Computed values

CH3CH2I on Mo(110) with 10.7 preadsorbed CO per nm², periodic surface cell of 1.12 square nanometres | r2SCAN+rVV10//rev-vdW-DF2 (remark: the same calculation in rev-vdW-DF2 missed its lab check on clean surfaces) | adsorption energy (negative values indicate binding) -0.66 eV | change in adsorption energy relative to the clean surface (positive = weaker binding) 0.89 eV